Computed values

rev-vdW-DF2 gives Rh(cyclo[CH2CH2CHCHCH2CHCHCH])(EtCp) adsorbed on Rh(111) a shortest Rh(adsorbate)–Rh(surface) bond length of 2.51 angstrom, a shortest C–Rh bond length between adsorbate and surface of 2.08 angstrom, a longest C–C bond in the adsorbed species of 1.54 angstrom, a max. Rh-C bond length (adsorbate) of 2.54 angstrom, a Rh–H bond length in the adsorbate of 1.94 angstrom and a C–H bond length in the adsorbate of 1.15 angstrom.